Compound	Space group	System	Functional	Result
Mg4IrZn	I4/mcm	193Ir Mössbauer spectrum	r²SCAN	Ir Mössbauer shift δ (w.r.t. Ir metal) 0.74 mm/s
NaTlNpTe3	P2_1/m, no. 11	-	r²SCAN+rVV10	energy separation to the next valence band of the same spin 0.00 eV
Li2IrPtCd2In2	P-4m2	-	r²SCAN	mean atoms-in-molecules (AIM) charge on Li 0.86 e; mean atoms-in-molecules (AIM) charge on Ir -1.38 e; mean atoms-in-molecules (AIM) charge on Pt -1.33 e; mean atoms-in-molecules (AIM) charge on Cd 0.16 e; mean atoms-in-molecules (AIM) charge on In 0.34 e
TaNb3Ga2C2	P3m1, no. 156	-	r²SCAN	Drude plasma frequency 4.60 eV; rms band velocity at the Fermi level 5.29 ×10⁵ m/s; ρ_0λ product 13.5 ×10⁻¹⁶ Ω m²; ħω_p,min 2.75 eV; largest intraband plasma frequency 5.29 eV; resistivity–mean free path product along the best axis 10.6 ×10⁻¹⁶ Ω m²